When LaMnAgGe2 (space group I-4m2) is calculated with r2SCAN meta-GGA, the density is 7.27 g cm⁻³, the atomization energy per atom is 4.11 eV/atom and the density of states at the Fermi energy is 0.381 per eV per atom. When zinc-blende cadmium telluride is calculated with r2SCAN meta-GGA, the density is 5.65 g cm⁻³, the energy relative to the most stable decomposition products is -333 meV/atom and the atomization energy per atom is 2.24 eV/atom. As measured, it has a density of 5.87 g/cm³ (zincblende) and a cohesive energy of 99 kcal/mol. We ran rev-vdW-DF2 on NaSn2P2 (space group R-3m) and found that its density is 4.43 g cm⁻³, its energy relative to the most stable decomposition products is -23 meV/atom and its density of states at the Fermi energy is 0.29 per eV per atom. When α-BiB3O6 (space group C2) is calculated with r2SCAN meta-GGA, the density is 4.93 g cm⁻³, the energy relative to the most stable decomposition products is 6 meV/atom and the atomization energy per atom is 6.05 eV/atom. In experiments on it, the density is 4.9 g/cm³. We ran r²SCAN+U on Ca2FeO4 (space group P2_1/c) and found that its density is 3.97 g cm⁻³. We ran r2SCAN meta-GGA on LiCrVF6 (space group P4_2nm) and found that its density is 3.74 g cm⁻³, its energy relative to the most stable decomposition products is -8 meV/atom and its atomization energy per atom is 4.80 eV/atom. When RbPoF5 (space group Ima2) is calculated with r2SCAN meta-GGA, the density is 5.38 g cm⁻³, the energy relative to the most stable decomposition products is 15 meV/atom and the atomization energy per atom is 3.65 eV/atom. We ran r²SCAN+rVV10 on Li2NdTe2 (space group P-3m1) and found that its density is 5.20 g cm⁻³, its energy relative to the most stable decomposition products is 11 meV/atom and its density of states at the Fermi energy is 0.22 per eV per atom. We ran r2SCAN meta-GGA on La2Ni2I (space group R-3m) and found that its density is 6.62 g cm⁻³, its energy relative to the most stable decomposition products is 6 meV/atom, its atomization energy per atom is 4.46 eV/atom and its density of states at the Fermi energy is 0.83 per eV per atom. When (Br2O)(Cl2O) (space group Imma) is calculated with rev-vdW-DF2, the density is 3.32 g cm⁻³ and the energy relative to the most stable decomposition products is 254 meV/atom. We ran r²SCAN+U on Ca2Ni5O12 (space group P-1) and found that its density is 4.39 g cm⁻³. When thallium antimony telluride (TlSbTe2) (space group R-3m) is calculated with r²SCAN+rVV10, the density is 7.15 g cm⁻³, the energy relative to the most stable decomposition products is 20 meV/atom and the atomization energy per atom is 2.76 eV/atom. When CaYCdIn (space group F-43m) is calculated with r2SCAN meta-GGA, the density is 5.49 g cm⁻³, the atomization energy per atom is 2.93 eV/atom and the density of states at the Fermi energy is 0.43 per eV per atom. We ran r²SCAN+rVV10 on TeOF2 (space group P4_1) and found that its density is 5.14 g cm⁻³ and its atomization energy per atom is 3.65 eV/atom. When ErPdIn (space group P-62m) is calculated with DFT (PBE), the density is 9.91 g cm⁻³, the energy relative to the most stable decomposition products is -36 meV/atom and the density of states at the Fermi energy is 0.79 per eV per atom. We ran r²SCAN+D4 on N2S4O4 (space group P-1) (without spin polarization) and found that its density is 2.48 g cm⁻³. We ran DFT (PBE) on tellurium (Te) (space group I4_1/amd) and found that its density is 6.59 g cm⁻³, its energy relative to the most stable decomposition products is 218 meV/atom, its atomization energy per atom is 2.20 eV/atom and its density of states at the Fermi energy is 0.72 per eV per atom. When Te (P3121) is measured, the cohesive energy is 1.99 eV per atom (heat of sublimation). When Te (rhombic) is measured, the density is 6.24 g/cm³ (293 K). When LaScS3 (space group Pnma) is calculated with r2SCAN meta-GGA, the density is 4.07 g cm⁻³, the energy relative to the most stable decomposition products is -25 meV/atom and the atomization energy per atom is 5.76 eV/atom. When NbV2Si (space group Ama2) is calculated with r2SCAN meta-GGA, the density is 6.55 g cm⁻³, the atomization energy per atom is 5.53 eV/atom and the density of states at the Fermi energy is 0.94 per eV per atom. We ran r²SCAN+rVV10 on Ba2MgHg3Bi4 (space group P-4m2) and found that its density is 8.98 g cm⁻³, its atomization energy per atom is 2.35 eV/atom and its density of states at the Fermi energy is 0.138 per eV per atom. We ran r2SCAN meta-GGA on Ti3Mn2Si3 (space group Cmcm) and found that its density is 4.87 g cm⁻³, its energy relative to the most stable decomposition products is 86 meV/atom, its atomization energy per atom is 4.93 eV/atom and its density of states at the Fermi energy is 0.69 per eV per atom. When ReNF (space group I4/m) is calculated with DFT (PBE), the density is 8.79 g cm⁻³, the energy relative to the most stable decomposition products is 310 meV/atom, the atomization energy per atom is 5.31 eV/atom and the density of states at the Fermi energy is 0.14 per eV per atom. When LaIrH6 (space group R-3m) is calculated with r2SCAN meta-GGA, the density is 7.24 g cm⁻³, the energy relative to the most stable decomposition products is 102 meV/atom and the atomization energy per atom is 3.64 eV/atom. When strontium zinc oxysulfide (SrZnOS) (space group P6_3mc) is calculated with r²SCAN+rVV10, the density is 4.41 g cm⁻³, the energy relative to the most stable decomposition products is 0 meV/atom and the atomization energy per atom is 4.47 eV/atom.